First-principles data

* rock-salt NbC, sodium-on-niobium substitution (Na$_\text{Nb}$), 1 of 16 replaced: HSE06 hybrid DFT energy of substitution 4.57 eV
* zeta-Cu$_{10}$Sn$_3$ (P6$_3$/m), gold-on-copper substitution (Au$_\text{Cu}$) (site 2 of 4), 1 of 20 replaced: DFT (PBEsol) energy of substitution -0.01 eV
* chalcopyrite CuAlS2 (I-42d), Se substituting for Cu, 1 in 8: PET-OMat-S (machine-learned potential) energy of substitution 2.39 eV
* D0c Pt$_3$Al, cobalt-on-aluminum substitution (Co$_\text{Al}$), 1 of 8 replaced: HSE06 hybrid DFT energy of substitution 2.62 eV
* rhombohedral Cd$_7$Se$_3$Te$_4$ (R3m), sulfur-on-tellurium substitution (S$_\text{Te}$) (site 1 of 4), 1 of 12 replaced: SevenNet-l3i5 (machine-learned potential) energy of substitution -0.28 eV
* MgC2 (P42/mnm), Ti substituting for Mg, 1 in 16: PET-OMat-S (machine-learned potential) energy of substitution 0.28 eV
* rock-salt ThGe, indium-on-germanium substitution (In$_\text{Ge}$), 1 of 16 replaced: r2SCAN meta-GGA energy of substitution 1.86 eV
* rock-salt SnSe (Fm$\bar{3}$m), thallium-on-tin substitution (Tl$_\text{Sn}$), 1 of 16 replaced: AM05 (remark: doubtful: it includes the strain energy of another functional's geometry) energy of substitution 0.11 eV
* orthorhombic Tl$_4$Br$_3$At (Cmmm), cadmium-on-thallium substitution (Cd$_\text{Tl}$) (next to 2 At and 4 Br), 1 of 16 replaced: DFT-LDA (remark: doubtful: it includes the strain energy of another functional's geometry) energy of substitution 1.27 eV
* Sc2Se (P-3m1), I substituting for Se, 1 in 9: r2SCAN meta-GGA energy of substitution 2.32 eV
* tetragonal Ca$_2$PdZn$_4$Si$_3$ (P$\bar{4}$m2), indium-on-zinc substitution (In$_\text{Zn}$) (site 1 of 3), 1 of 12 replaced: r2SCAN+rVV10 energy of substitution 0.71 eV
* B2 RuAl (Pm-3m), Ti substituting for Ru, 1 in 16: r2SCAN meta-GGA energy of substitution -0.07 eV
* Nb2MoRu (Fm-3m), W substituting for Mo, 1 in 8: r2SCAN meta-GGA energy of substitution 0.35 eV
* In2SnBi2 (C2/m), Tl substituting for In (2-fold site), 1 in 12: optB88-vdW (remark: doubtful: it includes the strain energy of another functional's geometry) energy of substitution -0.02 eV
* rocksaline MgMoN$_2$, vanadium-on-magnesium substitution, 1 of 8 replaced: PET-OMat-S (machine-learned potential) energy of substitution 1.40 eV
* tetragonal Ni$_6$Zn$_2$N (P4/mmm), mercury-on-zinc substitution (Hg$_\text{Zn}$), 1 of 8 replaced: DFT-LDA (remark: doubtful: it includes the strain energy of another functional's geometry) energy of substitution 1.06 eV